| Formula | Space group | Method | Atomic volume [Å^3/atom] |
|---|---|---|---|
| HfNi4Cu | F-43m, No. 216 | TM | 12.1 |
| Pb5S2Se3 | R3m, No. 160 | PBEsol0+SOC | 35.2 |
| W2SiC | Imm2, No. 44 | PET-MAD-S 1.6 (machine-learned potential) | 12.8 |
| ScZrPd6 | P4/mmm, No. 123 | DFT (r2SCAN) | 15.8 |
| CoNiZn2 | P4/mmm | hybrid DFT (HSE06) | 12.5 |
| L11 PdAg | R-3m, No. 166 | DFT (PBEsol) | 15.5 |
| CuGa5Te8 | P-42m, No. 111 | DFT (PBEsol) | 29.3 |
| Y2Pt3AuAl2 | P3m1, No. 156 | DFT (r2SCAN) | 19.0 |